Simulation summary

LAK on r2SCAN geometries gives an In atom (bonded to 5 O at 2.06 to 2.30 Å) (the lower in coupling of 2 such) in amorphous In-Zn mixed oxide with a molar In-to-Zn ratio of 5:1 (quenched sample no. 5, free of defects) (remark: such values missed their lab check, which had only other elements; a learned potential made the glass) a C_Q(¹¹⁵In) of -229 MHz.

LAK on r2SCAN geometries gives an In atom (bonded to 5 O and 1 H; to 6 O without the defect; 2.09 Å from the defect) at an O vacancy holding one H (charge +1; as H on metal; the missing O was bonded to 2 In and 1 Ga; nearest metals Ga at 1.9 Å, In at 2.3 Å, In at 2.6 Å, In at 3.2 Å and In at 3.4 Å) in amorphous In-Ga oxide (In:Ga = 2:1) (remark: such values missed their lab check, which had only other elements; a learned potential made the glass) a C_Q(¹¹⁵In) of 208 MHz.

LAK on r2SCAN geometries gives an In atom (bonded to 5 O; 3.49 Å from the defect) at interstitial H (charge -1; as H on metal; nearest metals In at 1.7 Å, Zn at 2.2 Å, Ga at 3.0 Å, In at 3.1 Å and In at 3.5 Å) in amorphous In-Ga-Zn oxide (In:Ga:Zn = 10:1:1) (remark: such values missed their lab check, which had only other elements; a learned potential made the glass; usually not the lowest form at this charge; includes a lasting rearrangement of the glass) a C_Q(¹¹⁵In) of -292 MHz.

r²SCAN predicts that an In atom (bonded to 5 O; 3.37 Å from the defect) at interstitial H (charge +1; as a hydroxyl; nearest metals In at 2.6 Å, In at 2.6 Å, In at 2.6 Å, In at 2.8 Å and In at 3.2 Å) in amorphous In-Ga mixed oxide with a molar In-to-Ga ratio of 3:1 (remark: such values missed their lab check, which had only other elements; a learned potential made the glass; includes a lasting rearrangement of the glass) has a C_Q(¹¹⁵In) of 195 MHz and an EFG asymmetry parameter η of 0.57.